First-principles data

crystal & space group & functional & result \\
\hline
Cl$_{2}$F$_{2}$Na$_{2}$Ni & C2/m, no. 12 & r2SCAN+U & hull distance 29 meV per atom; density 3.01 g/cm³ \\
Ga$_{5}$Mo & R-3c, no. 167 & r²SCAN & 4d-projected electron count per Mo site in the occupied bands 5.6; DOS-weighted average of E − E$_{F}$ over occupied Mo 4d states -2.46 eV; 4s-projected electron count per Ga site in the occupied bands 1.0; DOS-weighted average of E − E$_{F}$ over occupied Ga 4s states -6.58 eV; 4p-projected electron count per Ga site in the occupied bands 1.9; DOS-weighted average of E − E$_{F}$ over occupied Ga 4p states -4.78 eV \\